{"formula": "B4PAs2Sb", "sg": "Cm", "xc": "PBEsol", "lowest optical phonon at the zone centre (negative if imaginary) [cm⁻¹]": 114.8}
{"formula": "CsC8", "sg": "P6/mmm", "case": "(10-10) surface, 17.2 Å film", "xc": "rSCAN", "remark": "doubtful: it includes the strain energy of another functional's geometry", "surface energy [J/m2]": 2.49}
{"formula": "Al5P3As2", "sg": "Cm, #8", "case": "(010) facet, d_slab = 5.9 Å", "xc": "r²SCAN", "ionization energy [eV]": 5.69}
{"formula": "Cs3F2Cl", "sg": "P-3m1, #164", "case": "(11-20) facet, d_slab = 11.0 Å", "xc": "HSE06", "calculated smallest direct gap [eV]": 5.133}